Computed values

compound	symmetry	system	theory	remark	result	measured
MoReS2Te2	P-6m2	at 1.5 GPa	PBE+D3(BJ)	-	atomic volume 20.2 Å^3/atom	-
rocksalt BaS	-	-	GGA-PBEsol	-	static εr 14.4	static permittivity 11.3
InGa2As3	C2221	-	GGA-PBEsol	-	formation enthalpy -0.26 eV per atom	-
NaMnH3	Pm-3m	+1.5% biaxial strain in the (111) plane	HSE	not the ground state	magnetization M 0.00 μ_B/atom	-
MnRuAs	P-62m	-3% biaxial strain in the (0001) plane	GGA-PBEsol	-	strain component in the direction normal to (0001) 3.428 %	-
ordered In₀.₂₅Ga₀.₇₅Se₀.₆₂₅S₀.₃₇₅	P3m1	-0.8% uniaxial strain along [11-20]	PBE+D3(BJ)	-	mean lateral strain ε_lat 0.175 %	-
CdGeP₂	R3m	+3% biaxial strain in the (0001) plane, other dimensions held	GGA-PBEsol	-	mean distance to the closest neighbouring atom 2.401 Å; minimum distance from Ge to its nearest neighbors 2.278 Å; largest Ge–ligand distance in the first coordination shell 2.544 Å	-
rocksalt BiSc	Fm3̄m	-	DFT-LDA	without LO-TO splitting	highest phonon wavenumber at q = 0 (without LO–TO splitting) 201 cm-1	-